Calculated properties

Task: estimate the GGA-PBEsol result for RbFeZr2O6 (Amm2) (remark: not the ground state).
Answer: magnetic moment 0.50 μB/atom

Task: estimate the SevenNet-0 (machine-learned potential) result for Li2TaNbO6 (R-3).
Answer: volume 11.0 Å³/atom

Experimentally, HfSiO4 (hafnon (zircon structure), I41/amd) has a formation enthalpy of -2050.6 kJ/mol (298 K, drop solution calorimetry).
Task: estimate the r2SCAN meta-GGA result for HfSiO4 (Pmc21) (remark: doubtful: it includes the strain energy of another functional's geometry).
Answer: formation energy -3.31 eV/atom

Task: estimate the HSE06@PBE result for LiAuO2 (C2/c).
Answer: theoretical smallest direct gap 3.020 eV

Task: estimate the GGA-PBE result for RuPtGeSi (P21) (+3% biaxial strain in the (010) plane, other dimensions held).
Answer: energy relative to the unstrained cell 30.09 meV/atom and mean in-plane stress, positive in tension 10.42 GPa

Task: estimate the PET-OMAD-S (machine-learned potential) result for Li2AuAgSn2 (P-6m2).
Answer: volume 19.0 Å³/atom

Task: estimate the revTPSS result for LuOs2Si2 (I4/mmm).
Answer: density of states within about 0.2 eV of the Fermi level 0.559 states/eV per atom

Task: estimate the GGA-PBE result for RbGaCuAs2 (P-4m2) (at 2 GPa) (remark: doubtful).
Answer: density of states within about 0.2 eV of the Fermi level 0.215 states/eV per atom